Calculated properties

1. MnP-type platinum monogermanide(100) slab [Pnma], 5.7 Å thick layer: DFT (PBE) WF 4.84 eV
2. WMoSi4(010) slab [Pmmn], 15.7 Å thick layer: DFT (PBE) WF 4.49 eV
3. beta-LiPb(110) slab [Pm-3m], 7.4 Å thick layer: DFT (PBEsol) WF 3.96 eV
4. copper (Cu), (0001) surface slab, t ≈ 8 Å, outermost Cu atoms replaced with Pd: DFT (PBE) WF 5.25 eV